Simulation summary

When a Zn atom (bonded to 4 O at 1.92 to 2.07 Å) in reduced-density amorphous InGaZnO4 (ρ = 4.75 g cm⁻³) (defect-free, quenched sample 7) is calculated with LAK on r2SCAN geometries (remark: such values missed their lab check; a learned potential made the glass), the C_Q (e²qQ/h) of ⁶⁷Zn is 45.4 MHz.